Simulation summary

monoclinic HfO2 in P21/c, Nb on Hf's site next to interstitial H, charge +1, spin 1/2, about C1 symmetry, nucleus: Hf with 7 O at 2.04 to 2.24 Å, 3.38 Å from the atom with the most spin / DFT-HSE06 (remark: hardly checked against measurements for such a metal; the isotropic part lacks core polarization) / A_iso(¹⁷⁷Hf) 18.4 MHz / ¹⁷⁷Hf dipolar HFC A_dip (A∥ = A_iso + 2A_dip) -0.46 MHz
HfZrO4 in Pc, Al on Zr's site next to Ti on Hf's site, polar orthorhombic phase, Hf and Zr in alternate (001) planes, charge 0, spin 1/2, about C1 symmetry, nucleus: Hf with 7 O at 2.00 to 2.31 Å, 2.31 Å from the atom with the most spin / PBEsol on HSE06 geometries (remark: a lower, rearranged state exists; the isotropic part lacks core polarization) / A_iso(¹⁷⁷Hf) -10.2 MHz / ¹⁷⁷Hf dipolar HFC A_dip (A∥ = A_iso + 2A_dip) 0.09 MHz
HfSiO4 in I41/amd, La on Hf's site next to interstitial H, charge -1, spin 1/2, about C1 symmetry, nucleus: Hf with 8 O at 2.10 to 2.40 Å, 4.07 Å from the atom with the most spin / PBEsol on HSE06 geometries (remark: this charge is never the stable one; the isotropic part lacks core polarization) / A_iso(¹⁷⁷Hf) 22.6 MHz / ¹⁷⁷Hf dipolar HFC A_dip (A∥ = A_iso + 2A_dip) 1.86 MHz